Within r2SCAN, a Ga atom (with a share of the trapped electrons; neighbours O at 1.85, 1.92 and 1.96 Å; nearest metal In at 2.76 Å; 1.69 Å from the defect) at an O vacancy (charge 0; the missing O was bonded to 1 In, 1 Ga and 2 Zn; nearest metals Ga at 1.7 Å, In at 1.8 Å, Zn at 2.5 Å, Zn at 2.6 Å and Ga at 3.4 Å) in InGaZnO$_4$ (amorphous, quench rate = 270 K/ps) (remark: such values missed their lab check; a learned potential made the glass) is found to have a gallium-71 quadrupolar coupling C_Q of -19.5 MHz and a quadrupolar asymmetry parameter η$_Q$ of 0.87.